Ta₃Nb₂CrC₆ [P3m1, trigonal] by r2SCAN meta-GGA -> density of states within about 0.4 eV of the Fermi energy 0.309 states/eV per atom, spin polarisation near the Fermi level -2.45 %, max. atomic spin moment m_s 2.287 μ_B
Ag12AlSn3 [P4/mmm], Au substituting for Ag (site 1 of 5), 4.17% Au by r2SCAN meta-GGA -> density of states within about 0.4 eV of the Fermi energy 0.286 states/eV per atom
Nb₂WGe₂ [P4/mbm, tetragonal] by HISS+SOC -> density of states within about 0.4 eV of the Fermi energy 0.436 states/eV per atom
Au₅Ag₅Sn₂ [C2/m, monoclinic], In incorporated on the Sn sublattice, 1 in every 6 substituted by SOGGA11 -> density of states within about 0.4 eV of the Fermi energy 0.292 states/eV per atom
HfZr₃Al₂C₂ [P3m1, trigonal], F incorporated on the C sublattice (next to 6 Zr), 1 in every 8 substituted by HSE06 hybrid DFT -> density of states within about 0.4 eV of the Fermi energy 0.325 states/eV per atom
HfSnS₂SeTe [P1, triclinic] by r²SCAN+D3(BJ) -> density of states within about 0.4 eV of the Fermi energy 0.202 states/eV per atom, E_mix (ref. Hf₂S₂SeTe and Sn₂S₂SeTe, both Pm) 32.98 meV/atom
InB₄Sb₅ [Cm, monoclinic] by DFT (PBEsol) -> density of states within about 0.4 eV of the Fermi energy 0.138 states/eV per atom
Sc₄CuTe [P2₁/m, monoclinic], S incorporated on the Te sublattice, 1 in every 4 substituted by r²SCAN+SOC -> density of states within about 0.4 eV of the Fermi energy 0.949 states/eV per atom
Ge₅Si₉C₂ [Pmm2, orthorhombic], Ga incorporated on the Ge sublattice (next to 1 C), 1 in every 20 substituted by GFN1-xTB (tight binding) -> density of states within about 0.4 eV of the Fermi energy 0.141 states/eV per atom
AuAl [P4/nmm, tetragonal], neutral C interstitial, calculated in a cell of 32 atoms by r²SCAN+SOC -> density of states within about 0.4 eV of the Fermi energy 0.216 states/eV per atom
Ti₅Ge₃ [P6₃/mcm, hexagonal] by AM05 -> density of states within about 0.4 eV of the Fermi energy 0.769 states/eV per atom
MgCu₂SnTe₄ [P-42m, tetragonal] by rMS-RPBEl (remark: doubtful: the average over energy may be far from the value at the Fermi level itself, and can even change the other way) -> density of states within about 0.4 eV of the Fermi energy 0.228 states/eV per atom
Mo2RhPt [P4/mmm], neutral Mo-on-Pt antisite, 32-atom cell by HSE06 hybrid DFT -> density of states within about 0.4 eV of the Fermi energy 0.515 states/eV per atom
1T-TaS₂ by TASK -> density of states within about 0.4 eV of the Fermi energy 0.436 states/eV per atom
Sr₂RhZn [R3m, rhombohedral], neutral missing Sr atom (site 2 of 2), calculated in a cell of 28 atoms by r2SCAN meta-GGA -> density of states within about 0.4 eV of the Fermi energy 0.563 states/eV per atom
LaPd₄Zn₇Ga [P1, triclinic], middle dopant–dopant configuration by HSEsol -> density of states within about 0.4 eV of the Fermi energy 0.363 states/eV per atom
L12 PtCu₃, Ru incorporated on the Pt sublattice, 1 in every 8 substituted by DFT (PBEsol) -> density of states within about 0.4 eV of the Fermi energy 0.593 states/eV per atom, spin polarisation near the Fermi level -4.02 %, net μ_spin per cell 0.935 μ_B, max. atomic spin moment m_s 0.573 μ_B
Ta₂WMn [Pmma, orthorhombic] by DFT (PBEsol) -> density of states within about 0.4 eV of the Fermi energy 0.556 states/eV per atom, arithmetic mean of the Voigt and Reuss shear moduli 110.6 GPa, polycrystalline Young's modulus (Hill) 290.1 GPa, Poisson's ratio (Voigt–Reuss–Hill average) 0.312, isotropic aggregate V_P 4.979 km s⁻¹, polycrystalline shear wave velocity 2.604 km s⁻¹
Sn₄Ge₂PbSi [Cm, monoclinic] by DFT (PBEsol) -> density of states within about 0.4 eV of the Fermi energy 0.115 states/eV per atom, E_mix (ref. Sn₂GeSi and Sn₂GePb, both R-3m) 0.424 meV/atom
Y25Sb5Se18Cl2 [P1], middle pair by DFT-LDA -> density of states within about 0.4 eV of the Fermi energy 0.505 states/eV per atom
Nb₃Mo [Fm-3m, cubic] by MS-B86bl -> density of states within about 0.4 eV of the Fermi energy 1.107 states/eV per atom
Y6Si2SbTe3 [P-1], neutral Sb-on-Te antisite (site 1 of 2), 36-atom cell by DFT-LDA -> density of states within about 0.4 eV of the Fermi energy 0.221 states/eV per atom
V₃Fe [Pm-3n, cubic], Zn incorporated on the Fe sublattice, 1 in every 8 substituted by r2SCAN meta-GGA -> density of states within about 0.4 eV of the Fermi energy 0.792 states/eV per atom
In₅GaAs₂Sb₄ [Pm, monoclinic], Ge incorporated on the Sb sublattice (site 4 of 4), 1 in every 8 substituted by DFT (PBEsol) -> density of states within about 0.4 eV of the Fermi energy 0.460 states/eV per atom